DFT results

Formula	Space group	Case	Method	Remark	Result
ZrTi$_{2}$Nb$_{2}$N$_{5}$	I4mm	-	HSEsol	-	calculated band gap 0.00 eV
Al$_{4}$B$_{2}$N$_{2}$AsP$_{3}$	P1	-	RPA@r²SCAN	-	formation energy -0.66 eV/atom
Cd10SSe5Te4	P1	As substituting for Te (site 1 of 4), 1 in 8	PBEsol+D3	doubtful: the moment doesn't fit the electron count, so bands are partly filled on this k-mesh	net spin moment of the cell 0.555 μB; largest spin moment on one atom 0.195 μB
ZrTiN$_{2}$(001)	I4$_{1}$/amd	8.8 Å film	LDA	doubtful: it includes the strain energy of another functional's geometry	surface energy 1.77 J/m2
Ta6RhPt5	Immm	-	SOGGA	-	density of states within about 0.4 eV of the Fermi level 0.586 states/eV per atom
Ca$_{2}$Au$_{4}$AgGa$_{3}$	P$\bar{4}$m2	Al substituting for Ga (8-fold site), 8.33% Al	N12	-	density of states within about 0.4 eV of the Fermi level 0.424 states/eV per atom
HfTa$_{2}$NbC$_{4}$(11$\bar{2}$0)	R3m	7.9 Å film	LDA	-	density of states within about 0.2 eV of the Fermi level 0.357 states/eV per atom
CaCr$_{2}$Se$_{4}$	P2/m	vanadium substituting for Cr (site 2 of 2), 1 in 8	evGW0@r²SCAN	-	calculated widest gap near the Fermi level 1.701 eV; calculated gap between filled and empty levels 1.701 eV
Ta2Co3Cu3	Cm	(010) surface, 9.0 Å film	PBEsol	-	calculated band gap 0.00 eV
Tl$_{2}$ZnF$_{4}$(100)	I4/mmm	8.2 Å film	HSE06	-	electron affinity 2.04 eV
ZrCu$_{3}$	P6$_{3}$/mmc	-	WC	-	calculated band gap 0.00 eV
TaS$_{2}$H	R3m	-	MACE-MPA-0+D3(BJ) (machine-learned potential)	-	shear modulus (Hill average) 31.83 GPa; Young's modulus (Hill average) 79.45 GPa; elastic constant C11 214.9 GPa; elastic constant C12 54.48 GPa; elastic constant C13 2.07 GPa; elastic constant C33 52.37 GPa